Simulation summary

formula	symmetry	case	method	result
TiNbZnSn	Pmmm	Pb substituting for Sn, 1 in 8	hybrid DFT (HSE06)	density of states within about 0.4 eV of the Fermi level 0.373 states/eV per atom
intermetallic Ni$_4$AgIn	#216	iron-on-nickel substitution ($\mathrm{Fe_{Ni}}$), substituted fraction x = 1/16	BEEF-vdW	density of states within about 0.4 eV of the Fermi level 0.973 states/eV per atom; spin polarisation near the Fermi level -6.77 %; net spin moment of the cell 3.568 μB; largest spin moment on one atom 2.606 μB
intermetallic V$_3$Ag$_2$	#139	titanium-on-vanadium substitution ($\mathrm{Ti_{V}}$) (8-fold site), substituted fraction x = 1/15	HISS	density of states within about 0.4 eV of the Fermi level 0.557 states/eV per atom
Co$_4$Ge$_2$Hf$_3$Si$_2$	#12	scandium-on-hafnium substitution ($\mathrm{Sc_{Hf}}$) (6-fold site), substituted fraction x = 1/9	DFT (PBEsol)	density of states within about 0.4 eV of the Fermi level 0.649 states/eV per atom
intermetallic NbPt$_7$	#12	neutral platinum vacancy ($\mathrm{V_{Pt}}$) (next to 1 Nb and 11 Pt), simulation box of 32 atoms	hybrid DFT (HSE06)	density of states within about 0.4 eV of the Fermi level 0.576 states/eV per atom
lanthanum platinum germanide (La$_3$Pt$_4$Ge$_4$)	#71	neutral native platinum interstitial ($\mathrm{Pt_{i}}$), simulation box of 33 atoms	DFT (PBEsol)	density of states within about 0.4 eV of the Fermi level 0.588 states/eV per atom
Mo5Ge3	C2/c	Re substituting for Mo (6-fold site), 1 in 20	r2SCAN+SOC	density of states within about 0.4 eV of the Fermi level 0.670 states/eV per atom
Na2AgPbCl6	R3	-	r2SCAN+rVV10	density of states within about 0.4 eV of the Fermi level 0.267 states/eV per atom
Ti2GaC MAX phase	P63/mmc	Ag substituting for Ti, 1 in 16	MS1	density of states within about 0.4 eV of the Fermi level 0.461 states/eV per atom
GaGeN$_2$Ti$_4$	#187	lead-on-gallium substitution ($\mathrm{Pb_{Ga}}$), substituted fraction x = 1/4	DFT (PBEsol)	density of states within about 0.4 eV of the Fermi level 0.513 states/eV per atom
intermetallic Ni$_6$AuZn$_5$	#10	-	DFT (r2SCAN)	density of states within about 0.4 eV of the Fermi level 0.429 states/eV per atom
intermetallic SrCa$_5$Zn$_4$Ga$_2$	#156	-	AM05	density of states within about 0.4 eV of the Fermi level 0.583 states/eV per atom
WMoP2Sb2	Cm	Te substituting for Sb (next to 1 Mo, 1 P and 2 W), 8.33% Te	DFT (PBEsol)	density of states within about 0.4 eV of the Fermi level 0.292 states/eV per atom
MnAl	P4/mmm	Zr substituting for Mn, 1 in 16	DFT (r2SCAN)	density of states within about 0.4 eV of the Fermi level 0.515 states/eV per atom; spin polarisation near the Fermi level -39.97 %; net spin moment of the cell 39.35 μB; largest spin moment on one atom 2.951 μB
α-diplatinum silicide	-	-	DFT (r2SCAN)	density of states within about 0.4 eV of the Fermi level 0.252 states/eV per atom
AsSi$_2$Sr$_5$	#69	germanium-on-arsenic substitution ($\mathrm{Ge_{As}}$), substituted fraction x = 1/4	HISS	density of states within about 0.4 eV of the Fermi level 0.238 states/eV per atom